free-standing β-Ga2O3 (010) slab (C2/m phase) with 10 cation layers, indexed on a 12.2 × 3.0 × 5.8 Å cell, with 2 H2O taken up on each face per 69 Å² cell / r²SCAN+rVV10 (remark: not checked against measurements; sensitive to the arrangement of H) / change from the bulk in the spacing between cation layers 7 and 8 (counted from the face with the higher vacuum level) -1.9 % / change from the bulk in the spacing between cation layers 8 and 9 (counted from the face with the higher vacuum level) 5.2 % / change from the bulk in the spacing between cation layers 9 and 10 (counted from the face with the higher vacuum level) -11.0 %
free-standing Hf0.5Zr0.5O2 slab (parent phase: tetragonal P42/nmc, orientation: (100), cation layers: 8), indexed on a 3.6 × 3.6 × 5.2 Å cell, Hf and Zr in alternate planes, with 1 × (3 O replaced by 2 N) on each face per 37 Å² cell / r²SCAN+rVV10 (remark: not checked against measurements; it may have no barrier to the lower form; only metastable) / change from the bulk in the spacing between cation layers 7 and 8 (counted from the face with the higher vacuum level) -22.4 %